## orthorhombic SrIn4AgPd2 (Immm, #71)
GGA-PBEsol results
min. optical phonon freq. at Γ (imag. as negative): 50.06 cm^-1

## Fe2CoSn3 (Cmmm)
HSE results
min. optical phonon freq. at Γ (imag. as negative): 66.14 cm^-1

## LiLa2NbO6 (R3)
GGA-PBEsol results
min. optical phonon freq. at Γ (imag. as negative): -37.24 cm^-1
relative permittivity εr (electronic contribution, averaged over directions): 5.152
long-wavelength refractive index n∞ averaged over polarisation directions: 2.270
linear birefringence (e-ray index minus o-ray index): -0.086

## LaGaAl (C2/m)
GGA-PBEsol results
min. optical phonon freq. at Γ (imag. as negative): 76.31 cm^-1
e-ph coupling constant: 0.411
conduction-electron mean free path at 300 K: 4.543 nm

## monoclinic In4BAs2PSb2 (Cm, #8), biaxial ε∥ = -2.4%, (001) plane
MACE-MPA-0 (machine-learned potential) results
min. optical phonon freq. at Γ (imag. as negative): 44.11 cm^-1

## AuIn2 (Fm-3m), +1% biaxial strain in the (110) plane, other dimensions held
GGA-PBEsol results
min. optical phonon freq. at Γ (imag. as negative): 110.4 cm^-1

## tetragonal Ti4IrAg (P4/mmm, #123)
HSE results
min. optical phonon freq. at Γ (imag. as negative): 86.61 cm^-1

## orthorhombic SrN6 (Fddd, #70), under an applied pressure of 2.5 GPa
AM05 results
min. optical phonon freq. at Γ (imag. as negative): 44.60 cm^-1